Calculated properties

CPb₂O₆ (#5) | MACE-MPA-0+D3(BJ) (machine-learned potential) | formation enthalpy: -1.07 eV/atom
ordered Hf₀.₆Zr₀.₄S₂, nanosheet, uniaxial strain of +0.5% parallel to the shortest primitive vector | PBEsol (remark: doubtful) | electron band mass: 0.47 mₑ
Sb (Pm-3m) | PBE+D3(BJ) | c44: 9.86 GPa
BaCaMg₄P₄ (#10) | PBE | hole effective mass mh* harmonically averaged over directions: 0.358 mₑ
Au4InAgSn6 (P3m1) | PBEsol | density: 10.16 g/cc | mean nearest-neighbour (NN) spacing: 2.814 Å | unit-cell edge length a: 4.406 Å | lattice parameter c: 16.75 Å | average In-site bond length (8 nearest neighbors): 2.995 Å
PbSiP₂ (#160) | rVV10 | unit-cell edge length a: 3.805 Å | lattice parameter c: 25.57 Å | density: 4.619 g/cc | mean nearest-neighbour (NN) spacing: 2.375 Å | shortest Si–neighbor distance in the first coordination shell: 2.221 Å | longest Si bond length in the first coordination shell: 2.388 Å
CuAu-ordered GaAs₀.₅P₀.₅ (#115), -4.5% biaxial strain parallel to (001), zero out-of-plane strain | GW (G0W0@LDA) | calculated minimum vertical band gap: 1.877 eV; vs measured: GaAs0.5P0.5 (alloy, F-43m): smallest direct gap = 2.04 eV (polycrystal, 1e+17 carriers per cm³, 300 K, electroreflectance)
Ni₂Cu₃Al₅ (#123) | PBE | DOS within ~0.2 eV of EF: 0.226 states/eV per atom
AlSc6InN8 (C2/m) | WC | calculated bandgap energy: 0.53 eV
LaScO3 (R-3c), on the lattice of LaLuO3 | PBE (remark: doubtful) | electron band mass: 1.35 mₑ
Al₃PN₂ (#36) | PBEsol | volume: 13.0 Å³/atom
ordered Ge₀.₅Si₂.₅N₄ (#6) | HSE06@PBE | calculated bandgap energy: 5.44 eV